Calculated properties

crystal; symmetry; method; E_exf per unit area [meV Å⁻²]; energy per atom required to isolate a layer from the bulk [meV per atom]; depth of the monolayer valence band maximum below the vacuum level [eV]
HfS2Cl2; C2/m; r²SCAN+rVV10; 14.7; 55; 6.40